First-principles data

1. K4CaU3O12 (potassium calcium uranium oxide) in Im-3m: HSE06 calculated electronic band gap Eg with SOC included 3.26 eV
2. Sc6Ir5Al intermetallic in Immm: r2SCAN calculated electronic band gap Eg with SOC included 0.00 eV
3. Na6IF12 in R-3: r2SCAN calculated electronic band gap Eg with SOC included 0.00 eV
4. Mn2CoIr intermetallic in I-4m2: r2SCAN calculated electronic band gap Eg with SOC included 0.00 eV
5. RuIr2 intermetallic in Immm: r2SCAN calculated electronic band gap Eg with SOC included 0.00 eV
6. AgBiSn2S4 (silver bismuth tin sulfide) in P2/m: HSE06 calculated electronic band gap Eg with SOC included 0.00 eV
7. CaY6Te8 (calcium yttrium telluride) in Fm-3m: HSE06 calculated electronic band gap Eg with SOC included 0.00 eV
8. Mg2Ir intermetallic in Cmcm: r2SCAN calculated electronic band gap Eg with SOC included 0.00 eV
9. La8IrGe2 in C2/m: r2SCAN calculated electronic band gap Eg with SOC included 0.00 eV
10. Co2SbTe in P-6m2: r2SCAN calculated electronic band gap Eg with SOC included 0.00 eV
11. Y3TaN4 (yttrium tantalum nitride) in Cmmm: HSE06 calculated electronic band gap Eg with SOC included 0.00 eV
12. Bi1 P1 Sb1 in P-1: HSE06 calculated electronic band gap Eg with SOC included 0.00 eV